According to DFT-PBEsol, MgCdHg2Se4 (P4mm) has a volume of 22 Å³ per atom.
According to MACE-MPA-0 (machine-learned potential), LaAuS2 (C2/m) has a volume of 29 Å³ per atom.
At the MACE-MPA-0 (machine-learned potential) level, NdAlGe2 (P-3m1) shows a volume of 22 Å³ per atom.
At the DFT-PBEsol level, BaSrCuSi2O7 (P21) shows a volume of 14 Å³ per atom.